{"compound": "Al₄Zr₃O₁₂", "space_group": "#148", "method": "SevenNet-l3i5 (machine-learned potential)", "formation energy [eV atom⁻¹]": -3.07}
{"compound": "Nb₄Pd₅Pt", "space_group": "#38", "method": "SevenNet-0 (machine-learned potential)", "formation energy [eV atom⁻¹]": -0.32}
{"compound": "SnPtS₂Se₂", "space_group": "#5", "method": "DFT (LDA)", "remark": "doubtful: it includes the strain energy of another functional's geometry", "formation energy [eV atom⁻¹]": -0.18}
{"compound": "Nb₂Fe₃Al", "space_group": "#194", "method": "DFT-HSE06", "formation energy [eV atom⁻¹]": -0.08}
{"compound": "MgHgTeSe", "space_group": "Pm", "method": "DFT (LDA)", "remark": "doubtful: it includes the strain energy of another functional's geometry", "formation energy [eV atom⁻¹]": -0.58}
{"compound": "Sc₆Ge₂PTe₃", "space_group": "#12", "method": "DFT-r2SCAN", "formation energy [eV atom⁻¹]": -1.34}
{"compound": "YAu₃", "space_group": "#59", "method": "r2SCAN+rVV10", "formation energy [eV atom⁻¹]": -0.76}
{"compound": "NaAgIn₂Te₄", "space_group": "#121", "method": "PET-OMat-S+D3(BJ) (machine-learned potential)", "formation energy [eV atom⁻¹]": -0.33}
{"compound": "WTiC₂", "space_group": "#157", "method": "DFT-HSE06", "remark": "doubtful: it includes the strain energy of another functional's geometry", "formation energy [eV atom⁻¹]": 0.01}
{"compound": "RhSn", "space_group": "#194", "method": "DFT-PBEsol", "formation energy [eV atom⁻¹]": -0.48}
{"compound": "Sc₁₀SbAs₇Se₂", "space_group": "#6", "method": "DFT-HSE06", "formation energy [eV atom⁻¹]": -1.62}
{"compound": "Ag₇AuCuSn₂", "space_group": "#8", "method": "SG4", "remark": "doubtful: it includes the strain energy of another functional's geometry", "formation energy [eV atom⁻¹]": -0.04}